GGA-PBEsol predicts that Cs2GeCl3I3 in R3m has an E_f of -1.2 eV/atom.